Computed values

formula	space group	case	method	remark	density of states within about 0.2 eV of the Fermi energy [states/eV per atom]
IrLa2	P-3m1, #164	(10-10)-oriented surface, 10.9 Å thick film	r²SCAN	-	0.964
PdRh5Y6	Cmmm, #65	(010)-oriented surface, 7.2 Å thick film	GGA-PBEsol	doubtful	0.565
MoTaS3Se	Pmc2_1, #26	atomically thin sheet, 2L	DFT-LDA	-	0.459
Ti3In3Al2	-	(10-10) film, about 13 Å thick (on the ordered crystal's own axes), with Ga for the outermost Al	GGA-PBEsol	-	0.749